DFT results

LAK on r2SCAN geometries predicts that an O atom (bonded to 4 Zn at 1.92 to 1.99 Å) in amorphous In-Zn oxide (In:Zn = 1:2) (defect-free, quenched sample 5) (remark: such values missed their lab check; a learned potential made the glass) has a quadrupole coupling C_Q of ¹⁷O of -2.33 MHz. HSE06 on r2SCAN geometries gives an O atom (bonded to 2 Ga and 2 Zn; 2.60 Å from the defect) at an O vacancy holding one H (charge -1; as H on metal; the missing O was bonded to 2 Ga and 1 Zn; nearest metals Zn at 1.8 Å, Ga at 1.9 Å, Ga at 2.1 Å, Zn at 2.7 Å and Ga at 3.4 Å) in amorphous ternary oxide containing gallium and zinc in a mole ratio of 1 to 2 (remark: such values missed their lab check; a learned potential made the glass; metals trap two of the electrons, and in HSE06 such forms are almost never as stable as charge +1) a quadrupole coupling C_Q of ¹⁷O of 2.88 MHz.